First-principles data

ordered GaTe0.5S0.5 (R3m, no. 160); r²SCAN+D3(BJ); formation energy: -0.54 eV atom⁻¹
AlGaO3 (P21, no. 4), N_O center (next to 1 Al and 2 Ga), 8.33% N doping; HSE06@PBE; calculated gap between the highest occupied and lowest unoccupied levels: 2.807 eV; total magnetization of the cell: 1 μ_B; maximum local spin moment: 0.287 μ_B
Ga3Pt2 (P-3m1, no. 164), (0001) surface, t_film = 20.9 Å; WC (remark: doubtful: it includes the strain energy of another functional's geometry); E_surf: 1.16 J m⁻²
ordered Sn0.5Ge0.5Bi2Te4 (C2/m, no. 12); rev-vdW-DF2; formation energy: -0.22 eV atom⁻¹